DFT results

magnesium-doped wurtzite ZnO, 25% of cation sites, column-ordered along the c direction, stress-free, Zn36Mg12O48 cell, uniform polarization reversal through the layered hexagonal structure by r2SCAN (remark: not checked against measurements) → transition-state energy for polarization switching, relative to the initial polar state 77.7 meV per formula unit, end-point energy difference of the switching path (final minus initial) at fixed dopant arrangement 0.0 meV per formula unit
wurtzite Al0.75Sc0.25N alloyed with Zn at 2.08% of the metal sites and O at 2.08% of the non-metal sites, stress-free, one quasi-random Al35Sc12ZnN47O cell, uniform polarization reversal through the layered hexagonal structure by PBEsol (remark: not checked against measurements) → transition-state energy for polarization switching, relative to the initial polar state 95.8 meV per formula unit, end-point energy difference of the switching path (final minus initial) at fixed dopant arrangement 9.7 meV per formula unit
noncentrosymmetric orthorhombic Pca2₁ polymorph of HfO2, (101) film at +1% biaxial strain, uniform polarization reversal with oxygen crossing the cation planes, through Pbcm by r2SCAN (remark: not checked against measurements) → transition-state energy for polarization switching, relative to the initial polar state 199.6 meV per formula unit, ½ΔP on switching, c-axis component 70.4 μC/cm²
polar orthorhombic (Pca21) Hf0.5Zr0.5O2 with Ti on 6.25% of the cation sites, (111) film at +3% biaxial strain, one quasi-random Hf15Zr15Ti2O64 cell, uniform polarization reversal through the tetragonal structure by HSE06 on r²SCAN+rVV10 geometries (remark: not checked against measurements) → transition-state energy for polarization switching, relative to the initial polar state 31.2 meV per formula unit
yttrium-doped wurtzite GaN (8.33% of cation sites), (0001) film at -2% biaxial strain, one quasi-random Ga44Y4N48 cell, lowest unconstrained path found for polarization reversal in 48 formula units by HSE06 on r²SCAN+rVV10 geometries (remark: not checked against measurements) → transition-state energy for polarization switching, relative to the initial polar state 97.1 meV per formula unit
lutetium-doped wurtzite GaN (33.3% of cation sites), stress-free, one quasi-random Ga32Lu16N48 cell, uniform polarization reversal through the layered hexagonal structure by r²SCAN+rVV10 (remark: not checked against measurements) → transition-state energy for polarization switching, relative to the initial polar state 237.1 meV per formula unit, end-point energy difference of the switching path (final minus initial) at fixed dopant arrangement 1.5 meV per formula unit, ½ΔP on switching, c-axis component 111.4 μC/cm²
polar orthorhombic (Pca21) HfO2 with Sn on 6.25% of the cation sites and uncompensated vacancies on 1.56% of the O sites, stress-free, one quasi-random Hf30Sn2O63 cell, lowest unconstrained path found for polarization reversal in 32 formula units by HSE06 on r²SCAN+rVV10 geometries (remark: not checked against measurements; the path passes a structure below both polar states; the saddle is unconfirmed; a path that begins at a vacancy wasn't tried) → transition-state energy for polarization switching, relative to the initial polar state 76.3 meV per formula unit
polar orthorhombic (Pca21) HfO2 with In on 3.12% of the cation sites and Ta on 3.12% of the cation sites, stress-free, one quasi-random Hf30InTaO64 cell, uniform polarization reversal with oxygen crossing the cation planes, through Pbcm by r²SCAN+rVV10 (remark: not checked against measurements) → transition-state energy for polarization switching, relative to the initial polar state 165.8 meV per formula unit, end-point energy difference of the switching path (final minus initial) at fixed dopant arrangement -0.1 meV per formula unit, ½ΔP on switching, c-axis component 68.2 μC/cm²
lutetium-doped wurtzite Ga0.75Sc0.25N (16.7% of cation sites), stress-free, one quasi-random Ga28Sc12Lu8N48 cell, uniform polarization reversal through the layered hexagonal structure by HSE06 on r²SCAN+rVV10 geometries (remark: not checked against measurements) → transition-state energy for polarization switching, relative to the initial polar state 164.0 meV per formula unit
La/Nb co-substituted Pca2₁ ZrO2 (La on 3.12% of cation sites, Nb on 3.12% of cation sites), stress-free, one quasi-random Zr30LaNbO64 cell, uniform polarization reversal through the tetragonal structure by LDA (remark: not checked against measurements) → transition-state energy for polarization switching, relative to the initial polar state 33.2 meV per formula unit, end-point energy difference of the switching path (final minus initial) at fixed dopant arrangement -4.0 meV per formula unit, ½ΔP on switching, c-axis component 55.5 μC/cm²
wurtzite Zn0.67Mg0.33O with Y on 4.17% of the cation sites and compensating vacancies on 2.08% of the cation sites, stress-free, one quasi-random Zn29Mg16Y2O48 cell, lowest unconstrained path found for polarization reversal in 48 formula units by LDA (remark: not checked against measurements) → transition-state energy for polarization switching, relative to the initial polar state 28.7 meV per formula unit
polar orthorhombic HfO2 (space group 29) with cation-site Ba at 6.25% and compensating O vacancies on 3.12% of the O sublattice, stress-free, one quasi-random Hf30Ba2O62 cell, uniform polarization reversal with oxygen crossing the cation planes, through Pbcm by r2SCAN (remark: not checked against measurements) → transition-state energy for polarization switching, relative to the initial polar state 147.6 meV per formula unit, end-point energy difference of the switching path (final minus initial) at fixed dopant arrangement 0.0 meV per formula unit, ½ΔP on switching, c-axis component 62.9 μC/cm²
polar orthorhombic (Pca21) HfO2 with Si on 6.25% of the cation sites, (001) film at -3% biaxial strain, one quasi-random Hf30Si2O64 cell, lowest unconstrained path found for polarization reversal in 32 formula units by HSE06 on r²SCAN+rVV10 geometries (remark: not checked against measurements) → transition-state energy for polarization switching, relative to the initial polar state 21.3 meV per formula unit
AlN (wurtzite), Mg content 25% and Si content 25% of cation sites, stress-free, one quasi-random Al24Mg12Si12N48 cell, lowest unconstrained path found for polarization reversal in 48 formula units by r²SCAN+rVV10 (remark: not checked against measurements) → transition-state energy for polarization switching, relative to the initial polar state 94.9 meV per formula unit
polar orthorhombic (Pca21) ZrO2 with Ge on 6.25% of the cation sites, (001) film at -1% biaxial strain, one quasi-random Zr30Ge2O64 cell, uniform polarization reversal through the tetragonal structure by r2SCAN (remark: not checked against measurements) → transition-state energy for polarization switching, relative to the initial polar state 23.2 meV per formula unit, end-point energy difference of the switching path (final minus initial) at fixed dopant arrangement 10.7 meV per formula unit, ½ΔP on switching, c-axis component 45.0 μC/cm²
La-doped polar orthorhombic ZrO2 (Pca2₁) with La on 6.25% of cation sites, compensating vacancies on 1.56% of O sites, and the dopants filling adjacent cation planes normal to b in turn, stress-free, Zr30La2O63 cell, uniform polarization reversal through the tetragonal structure by r²SCAN+rVV10 (remark: not checked against measurements) → transition-state energy for polarization switching, relative to the initial polar state 41.9 meV per formula unit, end-point energy difference of the switching path (final minus initial) at fixed dopant arrangement 24.4 meV per formula unit, ½ΔP on switching, c-axis component 47.3 μC/cm²